Simulation summary

According to a mean-field microkinetic model on optB88-vdW//rev-vdW-DF2 (worse than guessing on published processes), thermal-mode ALD of Mo$_5$Si$_3$, step 1 MoO$_2$Br$_2$, step 2 Si$_2$Cl$_6$, step 3 H$_2$, on the Si-terminated Mo$_5$Si$_3$(110) growth surface (doses: 10 Pa for 2 s then 100 Pa for 10 s then 100 Pa for 10 s, with 5 s purges) (remark: this model missed its lab check; saturation is unsure, as dense layers rebuild the surface; no growth of Mo5Si3, with solid SiO2 favoured; that may be false, as this functional puts deposition too far uphill) has a net growth per cycle (GPC) of Mo at 400 °C of 0.00 atoms/nm² and a net growth per cycle (GPC) of Si at 400 °C of 0.00 atoms/nm².

According to a mean-field microkinetic model on r2SCAN+rVV10//rev-vdW-DF2 (worse than guessing on published processes), thermal ALD of Mo on Mo(111) from MoCl4, then B2H6 (doses: 10 Pa for 2 s then 100 Pa for 10 s, with 5 s purges) (remark: this model missed its lab check; saturation is unsure, as dense layers rebuild the surface; no growth of Mo, with solid B favoured; that may be false, as this functional puts deposition too far uphill) has a net growth per cycle (GPC) of Mo at 200 °C of 0.014 atoms/nm².

At the level of a mean-field microkinetic model on optB88-vdW//rev-vdW-DF2 (worse than guessing on published processes), thermal ALD of MoSi$_2$ films on a (10$\bar{1}$1)-oriented, Si-terminated hexagonal MoSi$_2$ substrate by successive exposures to Mo(C$_6$H$_6$)$_2$ and SiH$_3$N(CH$_3$)$_2$ (doses: 10 Pa for 2 s then 100 Pa for 10 s, with 5 s purges) (remark: this model missed its lab check; the model has no sink for the precursor's carbon, so any that stays limits growth; no growth of MoSi2, with solid C favoured; that may be false, as this functional puts deposition too far uphill) shows a net growth per cycle (GPC) of Mo at 400 °C of 0.00 atoms/nm² and a net growth per cycle (GPC) of Si at 400 °C of 0.0063 atoms/nm².